We ran HSE06//r2SCAN+rVV10 on the removal of one surface atom as YCl3(g) on initially clean bixbyite Y2O3(111) with 6.2 O atoms per nm² each replaced by 2 Cl (1.94 nm² supercell) (remark: not checked against measurements; a rebuilt layer, which a real surface needn't reach; an upper bound) and found that its lowest removal energy found among the sites, with any ligands supplied by the surface is 1.88 eV.
We ran RPBE//r2SCAN+rVV10 on the removal of one surface atom as SiI4(g) on I-exchanged Si(100)-(2×1):H (one H per dimer atom) with 5.1 H per nm² converted to I (1.18 nm² supercell) (remark: not checked against measurements; an upper bound) and found that its lowest removal energy found among the sites, with any ligands supplied by the surface is 4.78 eV.
When the removal of one surface atom as H2O(g) on Al2O3 (amorphous, initially bare) after HF adsorption to a surface coverage of 5.4 per square nanometer (1.11 nm² supercell) is calculated with r2SCAN+rVV10 (remark: not checked against measurements; a rebuilt layer, which a real surface needn't reach; an upper bound; one patch of a glass that a learned potential made; the slab may be too thin), the lowest removal energy found among the sites, with any ligands supplied by the surface is 1.44 eV.
When the removal of one surface atom as MoCl5(g) on MoS2 monolayer with Cl on 8.6 S sites per nm² (1.40 nm² supercell) is calculated with r2SCAN+rVV10 (remark: not checked against measurements; a rebuilt layer, which a real surface needn't reach; an upper bound), the lowest removal energy found among the sites, with any ligands supplied by the surface is 9.09 eV.
We ran r2SCAN+rVV10 on the removal of one surface atom as GeCl(g) on originally adsorbate-free Ge(100) with buckled dimer rows in p(2×2) order, with 3.1 HCl nm⁻² added by adsorption (1.28 nm² supercell) (remark: not checked against measurements; an upper bound) and found that its lowest removal energy found among the sites, with any ligands supplied by the surface is 5.08 eV.
We ran RPBE//r2SCAN+rVV10 on the removal of one surface atom as CuF2(g) on initially bare Cu(111), after adsorbing 9.1 F per nm² (0.66 nm² cell) (remark: not checked against measurements; an upper bound) and found that its lowest removal energy found among the sites, with any ligands supplied by the surface is 1.82 eV.
When the removal of one surface atom as H2O(g) on initially bare HfO2(-111) (monoclinic phase) + 5.3 HBr/nm² adsorbed (1.31 nm² supercell) is calculated with rev-vdW-DF2//r2SCAN+rVV10 (remark: not checked against measurements; a rebuilt layer, which a real surface needn't reach; an upper bound), the lowest removal energy found among the sites, with any ligands supplied by the surface is 1.21 eV.
We ran r2SCAN+rVV10 on the removal of one surface atom as AlBr3(g) on initially bare NiAl(110), after adsorbing 4.3 Br per nm² (0.92 nm² cell) (remark: not checked against measurements; an upper bound) and found that its lowest removal energy found among the sites, with any ligands supplied by the surface is 3.87 eV.
We ran r2SCAN+rVV10 on the removal of one surface atom as PdCl2(g) on Cl adsorbed on clean Pd(110), coverage 9.3 nm⁻² (0.86 nm² supercell) (remark: not checked against measurements; a rebuilt layer, which a real surface needn't reach; an upper bound; its electronic state is in doubt; r2SCAN+rVV10's magnetism here may be an artefact) and found that its lowest removal energy found among the sites, with any ligands supplied by the surface is 3.06 eV.
We ran r2SCAN+rVV10 on the removal of one surface atom as Al(g) on O adsorbed on clean Al(100), coverage 3.1 nm⁻² (1.27 nm² supercell) (remark: not checked against measurements; a rebuilt layer, which a real surface needn't reach; an upper bound) and found that its lowest removal energy found among the sites, with any ligands supplied by the surface is 4.21 eV.
When the removal of one surface atom as InF3(g) on initially clean InP(110) with 4.1 adsorbed HF molecules per nm² (1.47 nm² supercell) is calculated with rev-vdW-DF2//r2SCAN+rVV10 (remark: not checked against measurements; a rebuilt layer, which a real surface needn't reach; an upper bound), the lowest removal energy found among the sites, with any ligands supplied by the surface is 3.73 eV.
We ran HSE06//r2SCAN+rVV10 on the removal of one surface atom as SiCl(g) on dimerized Si0.5Ge0.5(100) (2×1) with one Cl at each end of every dimer, after O adsorption at an areal density of 1.6 atoms per nm² (1.23 nm² supercell) (remark: not checked against measurements; a rebuilt layer, which a real surface needn't reach; an upper bound; one random arrangement of the alloy) and found that its lowest removal energy found among the sites, with any ligands supplied by the surface is 6.99 eV.
When the removal of one surface atom as GaCl3(g) on rearranged form of amorphous InGaZnO4 with OH, after replacing 6.9 OH per nm² by Cl (1.16 nm² cell) is calculated with rev-vdW-DF2//r2SCAN+rVV10 (remark: not checked against measurements; a rebuilt layer, which a real surface needn't reach; an upper bound; one patch of a glass that a learned potential made), the lowest removal energy found among the sites, with any ligands supplied by the surface is 3.75 eV.
When the removal of one surface atom as H2O(g) on hydroxylated anatase TiO2(001) with 4.7 × 10¹⁴ terminal OH cm⁻² and 3.1 × 10¹⁴ adsorbed HF cm⁻² (1.28 nm² supercell) is calculated with r2SCAN+rVV10 (remark: not checked against measurements; an upper bound), the lowest removal energy found among the sites, with any ligands supplied by the surface is 0.90 eV.
When the removal of one surface atom as GaF3(g) on rearranged form of fluorinated β-Ga2O3(010), with terminal F and bridging F, after replacing 2.2 O per nm² by 2 F each (1.37 nm² supercell) is calculated with r2SCAN+rVV10 (remark: not checked against measurements; a rebuilt layer, which a real surface needn't reach; an upper bound), the lowest removal energy found among the sites, with any ligands supplied by the surface is 3.81 eV.
We ran rev-vdW-DF2//r2SCAN+rVV10 on the removal of one surface atom as H2O(g) on hydroxylated bixbyite In2O3(111), with 3.4 bridging OH per nm², after adsorbing 0.6 HF per nm² (1.78 nm² cell) (remark: not checked against measurements; an upper bound) and found that its lowest removal energy found among the sites, with any ligands supplied by the surface is 1.29 eV.